crystal, symmetry, method, net magnetization [Bohr magnetons per atom]
Ca2GeO4, Cmc21, r²SCAN0, 0.00